crystal, symmetry, functional, result
AgCuF6Rb, "C2/c, #15", r2SCAN meta-GGA, altermagnetic (AM) stabilisation energy ΔE = min(E_non-AM) − min(EAM) 10.6 meV per magnetic atom; average altermagnetic spin splitting 0.030 eV; maximum altermagnetic spin splitting 0.13 eV
FeGa2, I-42d, r2SCAN meta-GGA, altermagnetic (AM) stabilisation energy ΔE = min(E_non-AM) − min(EAM) 153.9 meV per magnetic atom; average altermagnetic spin splitting 0.037 eV; maximum altermagnetic spin splitting 0.23 eV
FeF3 (iron(III) fluoride), "P6_322, #182", r2SCAN meta-GGA, altermagnetic (AM) stabilisation energy ΔE = min(E_non-AM) − min(EAM) 50.6 meV per magnetic atom; average altermagnetic spin splitting 0.075 eV; maximum altermagnetic spin splitting 0.34 eV
MnFeO3, Cc, r2SCAN+U, altermagnetic (AM) stabilisation energy ΔE = min(E_non-AM) − min(EAM) 40.7 meV per magnetic atom